Simulation summary

- SiO2/Si(001) (model 3), O atom (bonded to 2 Si at 1.60 Å with an angle of 156°; 2.9 Å from the defect's centre; 4.6 Å into the amorphous SiO2 from the interface) at an O dangling bond (backed by one Si) with F in place of the O (charge 0; 5.4 Å into the amorphous SiO2 from the interface) in a stack: HSE (remark: one small model of the interface) IAO-derived net atomic charge q(O) in the ground state -0.92 e